DFT results

r2SCAN+rVV10 gives Bi:Hf$_{0.5}$Zr$_{0.5}$O$_2$ in the antipolar Pbca phase, 12.5 cation% Bi, with compensating V_O on 3.12% of O sites (stress-free, Hf$_{14}$Zr$_{14}$Bi$_4$O$_{62}$ SQS supercell, one configuration) a mean Bader charge on Bi atoms of 1.98 e, a mean Bader charge on Hf atoms of 2.72 e, a mean Bader charge on Zr atoms of 2.68 e and a mean Bader charge on O atoms of -1.35 e.